Compound, Space group, Theory, Formation energy [eV per atom]
Pr2CuNi3B4, C222, PBEsol, -0.28